| crystal | symmetry | theory | electron-phonon resistivity at 300 K [μΩ cm] |
|---|---|---|---|
| Ti2Ta2In | I4/mmm | DFT-r2SCAN | 31.0 |